SiF4(a) → SiF3(a) + F(a) on the Si-terminated (111) face of CoSi2 was studied in RPBE//rev-vdW-DF2 (remark: not checked against measurements), where its reaction energy relative to isolated adsorbed species, without coadsorbate interactions equals -0.15 eV.
cyclo[C(C(CH)(CH2))CCHC(CH2)CHCH] adsorbed on Ru(10-15) was studied in optB88-vdW//rev-vdW-DF2 (remark: the same calculation in rev-vdW-DF2 missed its lab check), where its E_f (vs. CH4(g), H2(g)) equals 7.51 eV.